According to RPBE, an isolated Cu adatom at the A-type step (square microfacet) of Hf(0001) (remark: the same calculation in r2SCAN+rVV10 missed its lab check on barriers; the program warned about an electronic state; the slab's magnetism may be an artefact) has a ledge diffusion barrier, hopping at the foot of the step of 0.371 eV.